First-principles data

Within r2SCAN+rVV10, a cadmium-on-zinc substitution (Cd_Zn) (site 2 of 3) in Ba₂Au₃Zn₄Sn [#21] (1 out of 12) is found to have a substitutional energy of 0.06 eV.
Within HSE06, a bromine-on-sulfur substitution (Br_S) in Cd₄HgSTe₄ [#160] (1 out of 4) is found to have a calculated widest gap in the density of states around E_F of 0.426 eV and a calculated energy gap between occupied and unoccupied states of 0.000 eV.
Within r2SCAN-L, a sheet of Nb2AgF12 [P-1] (2 layers) is found to have a mean density of states in a window of roughly ±0.2 eV centred on E_F of 0.376 states/eV per atom.
Within r²SCAN, the (001) surface plane of Ti₂NbSi₆ [#21] (film 13.1 angstroms in thickness) is found to have a mean density of states in a window of roughly ±0.2 eV centred on E_F of 0.518 states/eV per atom.
Within N12, an atomically thin sheet of HfPt₄S₄Se₆ [#12] (1 monolayer) is found to have an ionization potential of 5.48 eV.
Sr₃Cu₂Sn₄ [#12] was studied in PBEsol, where its atomic volume equals 27.9 Å³/atom.
Within LDA, LaAuO [#166] is found to have an orientationally averaged effective hole mass (harmonic average) of 1.135 m₀.
Cd₃Hg₄STe₆ [#8] was studied in HSE06, where its calculated widest gap in the density of states around E_F equals 0.560 eV and its calculated energy gap between occupied and unoccupied states equals 0.560 eV.
The (100) surface plane of La₂PdO₂ [#139] (film 5.9 angstroms in thickness) was studied in MACE-MPA-0 (machine-learned potential), where its surface energy per unit area equals 0.76 J m-2.
RbKCu2H4 [F-43m] was studied in r²SCAN, where its orientationally averaged effective hole mass (harmonic average) equals 0.696 m₀, its Voigt-Reuss-Hill Poisson ratio ν_VRH equals 0.252, its longitudinal wave speed c_L in a polycrystal equals 4.458 km/s, its aggregate shear-wave velocity V_S equals 2.568 km/s and its elastic-constant Debye temperature T_D equals 351.2 K.
The (010) surface of Te [P212121] (17.0 Å film) was studied in WC (remark: doubtful: it includes the strain energy of another functional's geometry), where its surface energy per unit area equals 0.21 J m-2.
Within SCAN+rVV10, a neutral sulfur-on-mercury antisite (S_Hg) (next to 2 Cl) in K₂Hg₂SO₃Cl₄ [#11] (24-atom supercell) is found to have a cell spin magnetic moment of 2 Bohr magnetons and a largest single-site spin moment (m_max) of 0.872 Bohr magnetons.